First-principles data

ωB97M-V without VV10//ωB97X-D3(BJ) predicts that gaseous SiMe3I (name: iodotrimethylsilane) has a dipole moment of 2.51 D.
ωB97M-V without VV10//ωB97X-D3(BJ) predicts that gaseous WHCl2 (name: dichlorohydridotungsten) has a dipole moment of 0.37 D.
ωB97X-D3(BJ) gives gaseous MoO2(CH3)F a dipole moment of 2.54 D.
PBE0-D3(BJ) gives gaseous Y(iBu)Cl2 a dipole moment of 4.17 D, a HOMO energy of -6.75 eV, a calculated HOMO-LUMO gap of 4.84 eV, a zero-point energy of 318.8 kJ/mol, a standard entropy at 298 K of 441 J/(mol K) and a harmonic wavenumber of the strongest infrared band of 358 cm-1.
scalar-relativistic r²SCAN predicts that the Cu + Ir system (two neutral atoms in free space) (lowest electronic state found, positive if the Ir end is positive) has a dipole moment (0.8 Å apart) of 3.17 D, a dipole moment (0.9 Å apart) of 3.00 D, a dipole moment (1 Å apart) of 2.64 D, a dipole moment (1.1 Å apart) of 2.16 D, a dipole moment (1.2 Å apart) of 1.66 D and a dipole moment (1.3 Å apart) of 1.18 D.
scalar-relativistic r²SCAN predicts that an isolated pair of neutral C and Rb atoms (lowest electronic state found, positive if the Rb end is positive) has a dipole moment (0.4 Å apart) of -0.66 D, a dipole moment (0.45 Å apart) of -1.13 D, a dipole moment (0.5 Å apart) of -1.53 D, a dipole moment (0.6 Å apart) of -2.11 D, a dipole moment (0.7 Å apart) of 0.74 D and a dipole moment (0.8 Å apart) of 1.58 D.
scalar-relativistic r²SCAN predicts that the H + He system (two neutral atoms in free space) (lowest electronic state found, positive if the He end is positive) has a dipole moment (1.2 Å apart) of 0.82 D, a dipole moment (1.3 Å apart) of 0.66 D, a dipole moment (1.4 Å apart) of 0.53 D, a dipole moment (1.5 Å apart) of 0.43 D, a dipole moment (1.6 Å apart) of 0.34 D and a dipole moment (1.8 Å apart) of 0.21 D.
scalar-relativistic r²SCAN predicts that the Mg + Br system (two neutral atoms in free space) (lowest electronic state found, positive if the Br end is positive) has a dipole moment (2 Å apart) of -1.76 D and a dipole moment (2.2 Å apart) of -2.61 D.
PBE0-D3(BJ) gives gaseous Hf(OMe)4(NH3) a dipole moment of 1.65 D, a HOMO energy of -7.09 eV, a calculated HOMO-LUMO gap of 6.69 eV, a zero-point energy of 533.0 kJ/mol, a standard entropy at 298 K of 596 J/(mol K) and a harmonic wavenumber of the strongest infrared band of 1169 cm-1.
ωB97X-D3(BJ) predicts that gaseous SiF3NHNH2 has a dipole moment of 4.01 D.
ωB97M-V without VV10//ωB97X-D3(BJ) predicts that gaseous CI2 (name: diiodomethylene) has a dipole moment of 1.32 D.
scalar-relativistic r²SCAN gives the Y + Lu system (two neutral atoms in free space) (lowest electronic state found, positive if the Lu end is positive) a dipole moment (2.4 Å apart) of -0.76 D and a dipole moment (2.6 Å apart) of -0.63 D.
rev-vdW-DF2 predicts that gaseous Ga2(NEt2)2(tBu)2H2 (from the crystal with space group P21/c, 2 formula units per primitive cell) has a dipole moment of 0.00 D, a mean Ga-C bond length of 2.017 Å and a mean Ga-N bond length of 2.050 Å.
scalar-relativistic r²SCAN predicts that the P + Ti system (two neutral atoms in free space) (lowest electronic state found, positive if the Ti end is positive) has a dipole moment (0.15 Å apart) of -1.10 D, a dipole moment (0.2 Å apart) of -0.88 D, a dipole moment (0.25 Å apart) of 2.56 D, a dipole moment (0.3 Å apart) of -0.16 D, a dipole moment (0.35 Å apart) of -0.64 D and a dipole moment (0.4 Å apart) of 6.38 D.
PBE0-D3(BJ) predicts that gaseous ZnCl(OMe) has a dipole moment of 1.52 D, a HOMO energy of -7.79 eV, a calculated HOMO-LUMO gap of 6.45 eV, a zero-point energy of 111.8 kJ/mol, a standard entropy at 298 K of 329 J/(mol K) and a harmonic wavenumber of the strongest infrared band of 1133 cm-1.
rev-vdW-DF2 predicts that gaseous ZrC20H40O5, the monomer of Zr2(thd)2(OiPr)6 (from the crystal with space group P-1, 1 formula unit per primitive cell, an ordered model of a disordered crystal) has a dipole moment of 3.84 D.
scalar-relativistic r²SCAN gives the Tc + Cs system (two neutral atoms in free space) (lowest electronic state found, positive if the Cs end is positive) a dipole moment (2.4 Å apart) of 5.60 D and a dipole moment (2.6 Å apart) of 5.99 D.
scalar-relativistic r²SCAN gives the Fe + Pt system (two neutral atoms in free space) (lowest electronic state found, positive if the Pt end is positive) a dipole moment (1.3 Å apart) of 1.16 D, a dipole moment (1.4 Å apart) of 0.31 D, a dipole moment (1.5 Å apart) of -0.25 D, a dipole moment (1.6 Å apart) of -0.81 D, a dipole moment (1.8 Å apart) of -1.89 D and a dipole moment (2 Å apart) of -2.59 D.
ωB97M-V without VV10//ωB97X-D3(BJ) gives gaseous GeH2Br2 (name: dibromogermane) a dipole moment of 1.75 D.
ωB97M-V without VV10//ωB97X-D3(BJ) gives gaseous POI (name: iodooxophosphorus) a dipole moment of 1.84 D.
scalar-relativistic r²SCAN gives an isolated pair of neutral O and Cr atoms (lowest electronic state found, positive if the Cr end is positive) a dipole moment (0.125 Å apart) of -0.86 D, a dipole moment (0.15 Å apart) of -0.76 D, a dipole moment (0.2 Å apart) of -2.30 D, a dipole moment (0.25 Å apart) of -0.60 D, a dipole moment (0.3 Å apart) of 0.08 D and a dipole moment (0.35 Å apart) of 0.12 D.
rev-vdW-DF2 predicts that gaseous Ga3(CH4N)3H6 (CH4N has SMILES C[NH-]) (from the crystal with space group Pna21, 4 formula units per primitive cell) has a dipole moment of 1.68 D and a mean Ga-N bond length of 2.016 Å.
ωB97X-D3(BJ) gives gaseous Si(CH3)2(N(CH3)2)(OSi(OH)(OSiH3)2) a dipole moment of 1.39 D.
rev-vdW-DF2 gives gaseous Sc(C7H9O2)3 (C7H9O2 has SMILES CC(=O)C1=C([O-])CCC1) (from the crystal with space group P21/c, 4 formula units per primitive cell, hypothetical packing copied from the Al analogue) a dipole moment of 0.76 D and a mean Sc-O bond length of 2.107 Å.